At the DFT (PBE) level, the (100) surface of Li3PSe4 [I-42m] (11.9 Å film) shows an average distance from each atom to its closest neighbor of 2.332 angstrom, a vertical distance between the film's topmost and bottommost nuclei of 11.33 angstrom and a shortest interatomic contact of 2.205 angstrom.
According to DFT (PBEsol), the (0001) surface plane of hexagonal close-packed Na (12.4 Å slab) (remark: doubtful) has an average distance from each atom to its closest neighbor of 3.657 angstrom and a shortest interatomic contact of 3.657 angstrom.
According to DFT (PBEsol), the (11-20) surface of CoPtCu [P3m1] (5.3 Å film) has an average distance from each atom to its closest neighbor of 2.406 angstrom, a vertical distance between the film's topmost and bottommost nuclei of 4.022 angstrom and a shortest interatomic contact of 2.316 angstrom.
According to PBE+D3(BJ), a 2D slab of VSn₃S₈ [P-3m1, No. 164] (1 layer thick) (remark: doubtful: the cell's symmetry or starting geometry may have kept it from a lower structure) has an average distance from each atom to its closest neighbor of 2.479 angstrom and a distance between the outermost atomic planes of 3.005 angstrom.
According to DFT (PBEsol), the (11-20) surface plane of In₂PSb [P3m1, No. 156] (8.7 Å slab) has an average distance from each atom to its closest neighbor of 2.594 angstrom, a vertical distance between the film's topmost and bottommost nuclei of 7.647 angstrom and a shortest interatomic contact of 2.502 angstrom.
According to DFT (PBEsol), the (001) surface plane of orthorhombic SrRuO₃ (8.3 Å slab) has an average distance from each atom to its closest neighbor of 2.026 angstrom, a vertical distance between the film's topmost and bottommost nuclei of 7.569 angstrom and a shortest interatomic contact of 1.845 angstrom.
At the DFT (r2SCAN) level, the (110) surface plane of TiRuTe [F-43m, No. 216] (6.4 Å slab) shows an average distance from each atom to its closest neighbor of 2.544 angstrom, a vertical distance between the film's topmost and bottommost nuclei of 4.812 angstrom and a shortest interatomic contact of 2.394 angstrom.
According to DFT (PBEsol), the (100) surface of MoWSi4 [Cmmm] (9.0 Å film) has an average distance from each atom to its closest neighbor of 2.530 angstrom, a vertical distance between the film's topmost and bottommost nuclei of 6.833 angstrom and a shortest interatomic contact of 2.501 angstrom.
According to PBE+D3(BJ), a 2D slab of InTaS₂Se₂ [Pm, No. 6] (2 monolayers) has an average distance from each atom to its closest neighbor of 2.522 angstrom, a distance between the outermost atomic planes of 8.968 angstrom and a mean interlayer spacing ⟨d⟩ of 5.867 angstrom.
According to DFT (PBE), the (001) surface plane of tetragonal rutile VO₂ (4.3 Å slab) has an average distance from each atom to its closest neighbor of 1.809 angstrom, a vertical distance between the film's topmost and bottommost nuclei of 2.756 angstrom and a shortest interatomic contact of 1.797 angstrom.
According to DFT (PBEsol), the (0001) surface of WRh3 [P63/mmc] (8.7 Å film) has an average distance from each atom to its closest neighbor of 2.582 angstrom, a vertical distance between the film's topmost and bottommost nuclei of 6.479 angstrom and a shortest interatomic contact of 2.573 angstrom.
At the DFT (PBEsol) level, a film, in (110) orientation, of ScAg (thickness ~10 Å, Li replacing the outermost Sc atoms) shows an average distance from each atom to its closest neighbor of 2.792 angstrom, a distance between the outermost atomic planes of 6.819 angstrom and a distance from a substituted site to the nearest host atom in the film of 2.800 angstrom.